Relaxed structures from a DFT study of Pt on In's site in InAlP2 (P-4m2)

They can include metastable forms and reference structures, such as a clean host or a free molecule. Learned potentials proposed many of the starting structures, and made any amorphous part.

A periodic cell (Al12In11P24Pt, charge -1, net moment 2 μB), relaxed in DD-RSH-CAM:
48
Lattice="-4.0164 -8.0328 -5.6938 4.0164 -8.0328 5.6938 -8.0328 4.0164 5.6938" pbc="T T T"
Al -5.993 -6.03 -2.853
Al -2.041 -10.029 -2.845
Al -2.039 -6.028 -2.845
P -1.986 -12.062 -1.561
P -6.032 -8.026 -1.539
P -2.005 -8.029 -1.534
P -6.065 -4.02 -1.542
P -2.009 -4.005 -1.549
In -8.161 -4.015 -0.05
In 0.009 -12.165 0.035
In -3.989 -12.065 0
In -4.019 -8.041 0.014
In 0.002 -8.034 0.018
In -4.031 -4.003 -0.002
In -0.009 -3.895 0.039
P 0.003 -14.233 1.531
P 0.014 -10.079 1.544
P -8.061 -6.008 1.544
P 0.016 -5.989 1.543
P -8.058 -2.017 1.538
P 0.003 -1.818 1.524
P -4.011 -10.057 1.564
P -4.017 -6.02 1.56
P -4.008 -1.994 1.556
Al -6.047 -10.083 2.845
Al -1.99 -10.051 2.849
Al -6.044 -6.031 2.839
Al -1.989 -6.029 2.845
Al -6.041 -1.997 2.829
Al -1.974 -1.986 2.837
P -6.213 -12.063 4.148
P -6.035 -8.052 4.124
P -1.953 -8.039 4.144
P -6.034 -4.013 4.127
P -1.985 -4.013 4.126
P -6.058 0.015 4.126
P 2.197 -8.038 4.168
Pt -8.025 -12.038 5.695
In -4.001 -8.049 5.663
In 0.131 -8.033 5.659
In -4.008 -4.018 5.67
In -4.044 0.016 5.681
P -4.022 -6.038 7.209
P 0.014 -6.039 7.249
P -4.022 -2.003 7.215
Al -2.025 -6.001 8.523
Al -6.004 -6.001 8.55
Al -6.003 -2.041 8.552

A periodic cell (Al12In11P24Pt, charge -2, net moment 1 μB), relaxed in DD-RSH-CAM:
48
Lattice="-4.0164 -8.0328 -5.6938 4.0164 -8.0328 5.6938 -8.0328 4.0164 5.6938" pbc="T T T"
Al -2.073 -10.027 -2.866
Al -5.949 -6.043 -2.894
Al -2.039 -6.009 -2.867
P -1.986 -12.072 -1.578
P -1.992 -8.018 -1.556
P -6.015 -4.028 -1.567
P -1.991 -3.99 -1.56
P -6.04 -8.027 -1.545
In -8.113 -3.994 -0.081
In 0.001 -12.192 0.038
In -3.981 -12.074 -0.006
In -8.054 -8.01 0.009
In -4.009 -8.029 -0.015
In -0.006 -8.028 0.022
In -4.007 -3.996 -0.009
In -0.015 -3.867 0.059
P 0.045 -14.272 1.495
P 0.003 -10.086 1.519
P -4.004 -10.041 1.532
P -8.067 -5.981 1.543
P 0.006 -5.982 1.541
P -8.039 -2.013 1.544
P -0.035 -1.797 1.532
P -4.025 -6.018 1.552
P -4.017 -1.986 1.557
Al -1.993 -10.052 2.833
Al -6.054 -6.017 2.84
Al -1.999 -6.037 2.845
Al -6.035 -1.971 2.843
Al -1.979 -2.004 2.839
Al -6.011 -10.082 2.856
Al 1.995 -9.986 2.869
Al 2.01 -6.102 2.885
P -6.04 -8.036 4.124
P -1.999 -8.044 4.142
P -6.035 -3.998 4.134
P -2.002 -4.028 4.143
P -6.05 0.046 4.143
P -6.156 -12.008 4.182
P 2.148 -8.06 4.199
In 0.099 -8.031 5.638
In -4.022 -8.026 5.688
In -4.014 -4.011 5.698
Pt -8.017 3.992 5.693
P -4.019 -6.019 7.247
P 0.022 -6.046 7.247
P -4.019 -1.999 7.246
Al -2.001 -5.938 8.563

A periodic cell (Al12In11P24Pt, charge -3), relaxed in DD-RSH-CAM:
48
Lattice="-4.0164 -8.0328 -5.6938 4.0164 -8.0328 5.6938 -8.0328 4.0164 5.6938" pbc="T T T"
Al -2.092 -10.045 -2.885
Al -5.936 -5.989 -2.904
Al -2.09 -5.981 -2.894
P -1.979 -12.061 -1.567
P -6.024 -8.01 -1.576
P -2.006 -8.01 -1.588
P -6.033 -3.992 -1.55
P -1.975 -3.97 -1.565
In -8.149 -3.995 -0.089
In -3.987 -12.063 -0.01
In -8.036 -8.019 -0.011
In -4.009 -8.028 -0.028
In -0.025 -8.016 0
In -3.998 -3.977 -0.026
In -0.01 -12.147 0.071
In -0.008 -3.877 0.071
P 0.006 -14.212 1.474
P -4.02 -10.031 1.539
P 0.003 -10.034 1.538
P -8.065 -5.99 1.535
P -4.03 -6.007 1.539
P -0.011 -5.993 1.534
P -8.058 -2.012 1.544
P -4.001 -1.972 1.547
P 0.006 -1.814 1.481
Al -2 -10.024 2.837
Al -6.056 -6.028 2.833
Al -2.008 -6.027 2.843
Al -6.031 -1.974 2.824
Al -1.925 -1.993 2.793
Al -6.033 -10.115 2.883
Al 1.997 -9.935 2.901
Al 1.986 -6.095 2.896
P -6.056 -8.041 4.128
P -6.034 -4.001 4.125
P -2.011 -4.009 4.134
P -6.047 0.029 4.136
P -6.198 -12.05 4.192
P -2.009 -8.024 4.156
P 2.199 -8.012 4.219
In 0.129 -8.011 5.617
Pt -8.007 -12.033 5.686
In -4.038 -8.019 5.695
In -4.014 -4.015 5.703
P 0.026 -6.038 7.241
P -4.033 -1.998 7.247
P -4.024 -6.016 7.261
Al -1.986 -5.943 8.566

A periodic cell (Al12In11P24Pt, charge +3), relaxed in DD-RSH-CAM:
48
Lattice="-4.0164 -8.0328 -5.6938 4.0164 -8.0328 5.6938 -8.0328 4.0164 5.6938" pbc="T T T"
Al -6.097 -6.091 -2.863
P -2.036 -11.985 -1.573
P -6.017 -8.045 -1.553
P -6.055 -4.06 -1.607
P -2.071 -4.082 -1.583
P -2.026 -8.043 -1.526
In -4.027 -12.016 0.006
In -4.036 -8.052 0.041
In -4.059 -4.05 -0.001
In -8.017 -4.036 0.04
P -0.023 -14.215 1.392
P 0.001 -1.842 1.388
P -7.999 -6.045 1.542
P -8.022 -2.01 1.529
P -4.037 -2.032 1.524
P -4.048 -10.068 1.618
P 0.026 -10.056 1.6
P -3.994 -6.034 1.557
P 0.05 -6.008 1.593
Al -9.982 -5.957 2.816
Al -5.988 -6.005 2.846
Al -1.986 -5.999 2.843
Al -10.007 -2.087 2.812
Al -6.025 -2.032 2.844
Al -2.058 -1.958 2.815
Al -6.079 -9.978 2.876
Al -2.011 -10.046 2.859
P -1.941 -8.017 4.118
P -6.027 -4.017 4.142
P -1.964 -3.974 4.091
P -6.019 -0.032 4.142
P -5.98 -7.999 4.154
P -6.229 -12.053 4.287
P 2.17 -8.024 4.27
In -8.017 -7.999 5.622
In -3.991 -3.999 5.644
In -8.052 -0.037 5.613
In -3.96 -8.032 5.687
Pt 3.993 -8.034 5.685
In -8.016 -4.016 5.693
In -4.015 -0.006 5.686
In -0.013 -8.013 5.775
P -4.017 -6.006 7.22
P -4.001 -2.017 7.233
P -0.068 -5.972 7.275
Al -5.967 -6.094 8.544
Al -5.95 -1.934 8.548
Al -2.093 -6.079 8.569

A periodic cell (Al12In11P24Pt, charge +1, net moment 2 μB), relaxed in DD-RSH-CAM:
48
Lattice="-4.0164 -8.0328 -5.6938 4.0164 -8.0328 5.6938 -8.0328 4.0164 5.6938" pbc="T T T"
Al -6.065 -6.07 -2.857
P -2.024 -12.019 -1.577
P -6.032 -4.045 -1.585
P -2.041 -4.041 -1.588
P -6.032 -8.035 -1.535
P -2.007 -8.035 -1.52
In -4.017 -12.036 0
In -4.027 -8.046 0.03
In -8.054 -4.032 -0.013
In -4.032 -4.027 -0.004
P -0.026 -14.264 1.476
P -8.013 -6.024 1.547
P -8.031 -2.021 1.533
P -4.028 -2.009 1.535
P 0.017 -1.794 1.467
P -4.035 -10.061 1.587
P 0.015 -10.081 1.565
P -4.008 -6.025 1.557
P 0.029 -5.975 1.558
Al -10.007 -5.972 2.832
Al -1.994 -6.01 2.84
Al -10.029 -2.065 2.825
Al -6.031 -2.019 2.841
Al -2.024 -1.953 2.817
Al -6.058 -10.055 2.876
Al -2.008 -10.049 2.851
Al -6.012 -6.027 2.853
P -6.01 -8.041 4.144
P -1.974 -8.026 4.125
P -6.024 -4.019 4.138
P -1.974 -3.981 4.096
P -6.027 -0.008 4.133
P -6.159 -12.075 4.237
P 2.121 -8.017 4.225
In -8.046 0.063 5.648
In -8.031 -8.092 5.661
In -3.991 -8.037 5.688
In 0.023 -8.02 5.706
Pt 4.002 -8.028 5.689
In -8.014 -4.014 5.708
In -3.993 -4.008 5.66
In -4.03 -0.003 5.702
P -4.015 -6.015 7.225
P -4.009 -2.019 7.238
P -0.036 -6.006 7.252
Al -5.99 -6.029 8.548
Al -5.986 -1.99 8.549
Al -2.048 -6.032 8.553

A periodic cell (Al12In11P24Pt, charge +1), relaxed in DD-RSH-CAM:
48
Lattice="-4.0164 -8.0328 -5.6938 4.0164 -8.0328 5.6938 -8.0328 4.0164 5.6938" pbc="T T T"
P -4.01 -6.267 -4.142
Al -1.996 -9.993 -2.801
Al -6.048 -6.063 -2.815
Al -1.991 -6.065 -2.801
P -2 -12.05 -1.555
P -6.038 -8.03 -1.509
P -2.001 -8.032 -1.478
P -6.1 -4.036 -1.549
P -2.051 -4.019 -1.549
In -4.005 -12.045 0.007
In -4.03 -8.047 0.047
In -8.177 -4.023 -0.005
In -4.067 -4.023 0.014
In -0.016 -3.89 -0.004
P -8.062 -2.013 1.539
P -4.004 -1.999 1.549
P 0.008 -1.748 1.534
P -4.026 -10.07 1.598
P 0.018 -10.097 1.565
P -8.063 -6.014 1.56
P -4.012 -6.025 1.575
P 0.039 -5.97 1.551
Al -6.082 -10.034 2.822
Al -6.035 -6.021 2.844
Al -1.979 -6.009 2.836
Al -6.038 -2.009 2.823
Al -1.998 -10.06 2.854
Al -2.019 -1.958 2.867
P -6.285 -12.067 4.129
P -6.011 -8.047 4.127
P -1.9 -8.031 4.113
P 2.246 -8.044 4.12
P -6.025 -4.009 4.123
P -1.966 -3.995 4.11
P -6.063 0.008 4.113
In -3.958 -8.069 5.642
In -3.998 -4.01 5.644
In -8.01 -8.15 5.694
In 0.137 -8.03 5.692
Pt 3.999 -8.018 5.689
In -7.997 -4.019 5.72
In -4.062 0.036 5.679
P -4.017 -6.052 7.156
P -4.015 -1.987 7.177
P 0.002 -6.018 7.255
Al -5.967 -6.065 8.501
Al -2.065 -6.047 8.487
Al -5.963 -1.982 8.509

A periodic cell (Al12In11P24Pt, charge -1), relaxed in DD-RSH-CAM with forces of up to 0.10 eV/Å left:
48
Lattice="-4.0164 -8.0328 -5.6938 4.0164 -8.0328 5.6938 -8.0328 4.0164 5.6938" pbc="T T T"
P -3.866 -6.265 -4.195
Al -2.099 -9.994 -2.874
Al -5.934 -6.099 -2.908
P -1.997 -12.073 -1.601
P -6.036 -4.072 -1.589
P -6.054 -8.042 -1.526
P -1.989 -8.023 -1.532
P -2.012 -4.015 -1.535
In -8.14 -3.979 -0.083
In -8.08 -7.984 0.007
In -4.015 -8.025 -0.008
In 0.003 -8.04 0.036
In -4.043 -4.013 -0.001
In -0.033 -3.874 0.066
P -0.002 -10.132 1.496
P -3.981 -10.049 1.516
P -8.09 -5.961 1.542
P -8.022 -1.998 1.527
P -4.023 -6.023 1.562
P 0.039 -5.991 1.574
P -4.05 -2 1.564
P -0.155 -1.791 1.564
Al -1.983 -10.081 2.828
Al 1.989 -10.069 2.828
Al -5.995 -10.001 2.795
Al -1.989 -6.055 2.849
Al -6.06 -5.985 2.833
Al -10.001 -2.002 2.865
Al -6.051 -1.953 2.856
Al -2.067 -2.034 2.897
P -1.953 -8.07 4.135
P -6.019 -8.003 4.107
P -6.043 -3.98 4.138
P -6.075 0.077 4.148
P -6.209 -11.892 4.158
P 2.201 -8.168 4.188
P -1.998 -4.059 4.16
In -8.012 -8.198 5.683
In 0.127 -8.054 5.659
In -3.99 -8.02 5.663
In 0.043 -4.057 5.689
In -4.023 -4.01 5.692
Pt -8.001 3.966 5.709
P -4.023 -6.022 7.23
P -4.013 -1.986 7.222
P 0.016 -6.051 7.264
Al -2.041 -5.91 8.571
Al -5.97 -2.109 8.592

A periodic cell (Al12In11P24Pt, net moment 3 μB), relaxed in DD-RSH-CAM:
48
Lattice="-4.0164 -8.0328 -5.6938 4.0164 -8.0328 5.6938 -8.0328 4.0164 5.6938" pbc="T T T"
Al -6.019 -6.049 -2.884
P -2.011 -12.028 -1.571
P -6.023 -8.037 -1.564
P -2.012 -8.037 -1.559
P -6.04 -4.038 -1.577
P -2.022 -4.037 -1.576
In -4.009 -12.045 0
In -4.021 -8.048 0.006
In 0 -8.035 0.003
In -8.071 -4.023 -0.02
In -4.026 -4.021 -0.012
In -0.009 -3.992 -0.011
Pt -0.005 0 0.004
P -0.011 -14.174 1.446
P 0 -1.889 1.445
P -8.028 -6.021 1.544
P -4.009 -6.028 1.548
P -8.036 -2.019 1.541
P -4.02 -2.011 1.542
P -4.032 -10.054 1.579
P 0.016 -10.051 1.571
P 0.027 -6.014 1.565
Al -10.055 -6.003 2.807
Al -6.019 -6.023 2.843
Al -1.994 -6.021 2.844
Al -10.064 -2.035 2.806
Al -6.028 -2.012 2.838
Al -1.992 -1.986 2.804
Al -6.05 -10.055 2.886
Al -2.005 -10.045 2.851
P -6.016 -8.027 4.141
P -1.977 -8.029 4.14
P -6.026 -4.016 4.137
P -1.988 -3.997 4.115
P -6.031 -0.008 4.135
P -6.166 -12.052 4.234
P 2.136 -8.028 4.234
In -8.03 -8.055 5.686
In -3.999 -8.034 5.693
In 0.043 -8.02 5.704
In -4.002 -4.011 5.68
In -4.018 0 5.687
P -4.018 -6.021 7.24
P -4.01 -2.008 7.243
P -0.027 -6.01 7.263
Al -5.999 -6.012 8.573
Al -2.042 -6.011 8.575
Al -5.991 -2.017 8.572

A periodic cell (Al12In11P24Pt, net moment 1 μB), relaxed in DD-RSH-CAM:
48
Lattice="-4.0164 -8.0328 -5.6938 4.0164 -8.0328 5.6938 -8.0328 4.0164 5.6938" pbc="T T T"
P -4.005 -6.272 -4.146
Al -2.003 -9.996 -2.82
Al -6.027 -6.061 -2.837
Al -1.997 -6.056 -2.825
P -1.994 -12.055 -1.569
P -6.055 -4.036 -1.56
P -2.031 -4.011 -1.561
P -6.046 -8.026 -1.506
P -1.999 -8.027 -1.494
In -3.993 -12.057 -0.003
In -4.026 -8.042 0.04
In -8.134 -4.022 -0.038
In -4.042 -4.011 0.009
In -0.012 -3.878 0
Pt -0.035 0.011 0.019
P 0.016 -10.098 1.541
P 0.025 -5.968 1.54
P -8.048 -2.019 1.535
P 0.009 -1.746 1.536
P -4.021 -10.071 1.576
P -8.054 -6.005 1.556
P -4.017 -6.019 1.57
P -4.012 -1.989 1.551
Al -6.058 -10.08 2.843
Al -1.995 -10.062 2.84
Al -6.039 -6.03 2.846
Al -1.987 -6.017 2.835
Al -6.038 -1.999 2.832
Al -2.008 -1.953 2.852
P -6.021 -8.06 4.123
P -1.953 -8.038 4.113
P 2.16 -8.045 4.149
P -6.028 -4.011 4.124
P -1.969 -3.996 4.107
P -6.053 0.022 4.122
P -6.206 -12.068 4.175
In -8.015 -8.165 5.696
In -3.986 -8.055 5.657
In 0.095 -8.032 5.66
In -8.006 -4.016 5.72
In -3.999 -4.01 5.65
In -4.061 0.022 5.702
P -4.013 -6.034 7.186
P 0.007 -6.031 7.243
P -4.02 -2.007 7.21
Al -5.993 -6.025 8.519
Al -2.033 -6.005 8.514
Al -5.995 -2.022 8.531
